Calculated properties

According to r²SCAN+rVV10, a surface Ti atom (bonded to 5 O, and to F of the adsorbate; 2.2 Å below the adsorbate-free surface's top heavy atom) beside reacted F2 (split into 2 × F (on Ti)) on chlorinated rutile TiO2(110), with 2.6 terminal Cl and 2.6 bridging Cl per nm² (coverage = 0.87/nm2) (remark: other products may be lower) has a minimum Ti–O bond length of 1.96 Å, a maximum Ti–O bond length of 2.22 Å and a Ti–F(ads) bond length of 1.76 Å.